Computed values

Pr2Ru3Ge5 [Ibam, orthorhombic] by r2SCAN → interband ε2 (3 eV) 14, interband ε2 (5 eV) 11
NbPdB [Cmcm, orthorhombic] by r2SCAN → interband ε2 (3 eV) 20, interband ε2 (5 eV) 9.8
C10H8Br2HgN2S2 [C2/c] by r²SCAN+rVV10 → energy above hull 273 meV/atom, cohesive energy 4.64 eV/atom, density 2.71 g/cm³, formation energy with spin-orbit coupling -0.034 eV/atom
Ag3MnF6 [P21/c, monoclinic] by r²SCAN+U → magnetisation 0.34 T
Ba2Pd3ZnSb4 [P-4m2, tetragonal] by r²SCAN+rVV10 → density 7.80 g/cm³
Fe3Co [Imma, orthorhombic] by r2SCAN → shear modulus 99.3 GPa, Young's modulus 255 GPa, Poisson ratio 0.28, density 8.19 g/cm³, hydrostatic bulk modulus 195 GPa, universal anisotropy index 0.53
Cu2MnBr8 [P-1, triclinic] by r²SCAN+U+rVV10 → hole density of states mass 7.2 m_e, effective density of valence states at 300 K 4.8e+20 per cm³, distance to the next valence band of its spin 0.01 eV
C14H19NO5S [P21, monoclinic] by r²SCAN+rVV10 → electron mass (along b) 4.8 m_e, electron mass (at 20° from the normal to the ab plane) 23 m_e, electron mass (at 20° from a) 47 m_e
K3Pr(PO4)2 [P21/m] by r2SCAN → elastic constant (C46) -2.0 GPa
K4Sm3NpS8 [R-3m, rhombohedral] by r²SCAN+rVV10 shifted to the HSE06 gap → refractive index at long wavelengths 2.21, electronic permittivity 4.88, refractive index at 589 nm 2.43, birefringence at long wavelengths 0.204, birefringence at 589 nm 0.408, onset of direct absorption at 1 per μm 1.87 eV
Ta4CuSi [I422, tetragonal] by r2SCAN → plasma frequency 3.45 eV, rms Fermi velocity 3.71 ×10⁵ m/s, resistivity times mean free path 16.3 ×10⁻¹⁶ Ω m², lowest plasma frequency 2.79 eV, highest plasma frequency 4.50 eV, resistivity times mean free path along best axis 9.45 ×10⁻¹⁶ Ω m²
TiPd5 [Cmmm, orthorhombic] by r2SCAN → electrons per atom (filled shells, Ti 3d) 2.6, band centre from the Fermi level (filled shells, Ti 3d) -2.72 eV, electrons per atom (filled shells, Pd 4d) 9.3, band centre from the Fermi level (filled shells, Pd 4d) -2.96 eV
SrNi2TeO6 [R3, rhombohedral] by r²SCAN+U → mean Bader basin volume (Sr) 15.6 Å³, mean Bader basin volume (Ni) 9.4 Å³, mean Bader basin volume (Te) 9.1 Å³, mean Bader basin volume (O) 12.7 Å³
(Cl3)(AsF6) [P21/c, monoclinic] by r²SCAN+rVV10 → hole mass (at 24° from [101]) 8.8 m_e
Cs2NpF6 [P-3m1, trigonal] by r²SCAN+U → energy above hull 0.0 meV/atom, density 5.46 g/cm³
Fe14CoAl [Cmmm] by r2SCAN → field gradient Vzz (Co) 3.68 ×10²¹ V/m², field gradient's asymmetry (Co) 0.25, quadrupole coupling size (Co) 37.4 MHz, highest NQR line (Co) 7.96 MHz, field gradient Vzz (Al) 0.58 ×10²¹ V/m², field gradient's asymmetry (Al) 0.59